Simulation summary

Pt/SiGe (001) metal-semiconductor junction; r2SCAN; specific interfacial energy -4.13 J/m²
t-HfO₂ (001)/Ca₂Ta₂O₇ (110) heterojunction, coincidence cell 2; r2SCAN+rVV10 with HSE06 band edges; valence band lineup (HfO₂ measured from Ca₂Ta₂O₇) -1.15 eV; conduction band lineup (HfO₂ measured from Ca₂Ta₂O₇) 1.44 eV
P-31m InSiTe3(0001) on P42/nmc ZrO2(101); r2SCAN+rVV10 with HSE06 band edges; valence band lineup (InSiTe₃ measured from ZrO₂) 2.67 eV; conduction band lineup (InSiTe₃ measured from ZrO₂) -2.15 eV
Pd₇Se₄ (010)/rhombohedral GeTe (11-20) stack; r2SCAN+rVV10 (remark: this method failed a lab check: work of separation); work of separation (WoS) 1.61 J/m²
P4/mmm Sr2Nb5O9(001) on I-4 Cu2ZnSnSe4(100); r2SCAN+rVV10; shortest interfacial contact distance 3.03 angstrom; dipole-induced potential shift at the interface -3.23 eV
Cu₂HgSiS₄ (010)/CaPtO₃ (010) stack; r2SCAN+rVV10; shortest interfacial contact distance 2.86 angstrom; dipole-induced potential shift at the interface 3.09 eV
Cu (111)/monolayer Bi₂Te₃ junction; r2SCAN+rVV10 with HSE06 band edges (remark: this method failed a lab check: a barrier's change between two contacts, against spectra); hole injection barrier 1.48 eV
P42/nmc ZrO2(001) on Fm-3m AgBr(100); r2SCAN+rVV10; work of separation (WoS) 0.454 J/m²; shortest interfacial contact distance 2.42 angstrom; dipole-induced potential shift at the interface -0.272 eV